BaSr2F6 (space group I4/mmm), at 300 K; r2SCAN; κph ∥ a 6.4 W m-1 K-1; lattice thermal conductivity κl in the b direction 6.4 W m-1 K-1; c-axis phonon thermal conductivity kph 4.1 W m-1 K-1
tetragonal F4Mn3O2 (space group P4_2/mnm, tetragonal), calculated at 300 K; r²SCAN+U; phonon thermal conductivity (κph) 8.1 W m-1 K-1; isotopically pure lattice thermal conductivity 8.1 W m-1 K-1; lattice thermal conductivity at a grain size of 100 nm 6.2 W m-1 K-1; lattice component of thermal diffusivity 2.8 mm²/s; isochoric heat capacity per unit volume 2.86 MJ/(m³ K); heat-capacity-weighted mean anharmonic linewidth relative to frequency (%) 1.9